With r2SCAN, we obtain for an H atom (of a hydroxyl; nearest O at 0.982 and 1.77 Å; its O has In at 2.20 Å (which has 4 O), In at 2.38 Å (6 O), In at 2.50 Å (5 O)) at interstitial H (charge -1; as a hydroxyl; nearest metals Ga at 2.4 Å, In at 2.6 Å, In at 2.8 Å, Ga at 2.8 Å and In at 2.8 Å) in amorphous InGaZnO4 of low density (5.53 g/cm³) (remark: such values missed their lab check, which had only other elements; a learned potential made the glass; the structure isn't a minimum in HSE06; metals trap two of the electrons, and in HSE06 such forms are almost never as stable as charge +1; includes a lasting rearrangement of the glass) a C_Q(²H) of 0.238 MHz and a η (EFG) of 0.07.